crystal & space group & case & theory & remark & VBM depth below vacuum [eV] \\
\hline
ordered InSe$_{0.5}$S$_{0.5}$ & P6$_3$mc & sheet, 1L & r²SCAN+D3(BJ) & doubtful & 6.58 \\
gamma-InSe & - & sheet, 3-layer stack & optB88-vdW & - & 5.74 \\